r²SCAN gives an O atom (bonded to 3 Ga; 3.80 Å from the defect) at an O vacancy (charge 0; the missing O was bonded to 1 In and 2 Ga; nearest metals Ga at 1.6 Å, Ga at 2.1 Å, In at 2.2 Å, Ga at 3.0 Å and Ga at 3.3 Å) in indium gallium oxide (amorphous, 1 In per 5 Ga) (remark: not checked against measurements; a learned potential made the glass; with the core hole its sign may differ) an O 1s binding energy shift without final-state effects, relative to the O average in the defect-free film of 0.09 eV and an initial-state chemical shift of the O 1s XPS binding energy from the same atom's defect-free value of 0.21 eV.

r²SCAN gives an O vacancy (charge +2) in low-density a-InGaZnO4 (ρ = 5.24 g/cm³) (remark: not checked against measurements; a learned potential made the glass; without the cell's charged background, about 0.2 eV higher per unit of positive charge; with the core hole its sign may differ; some sites aren't minima in HSE06; most sites include a lasting rearrangement of the glass) a mean of 35 per-site averages of the initial-state O 1s XPS binding energy shift for oxygen within 4 Å of the defect, with respect to the same atoms in its absence of 0.20 eV, a lowest of 35 per-site averages of the initial-state O 1s XPS binding energy shift for oxygen within 4 Å of the defect, with respect to the same atoms in its absence of -0.33 eV and an initial-state O 1s binding energy shift (averaged over O atoms within 4 Å of the defect, relative to the same atoms in the defect-free structure, maximum of 35 sites) of 0.58 eV.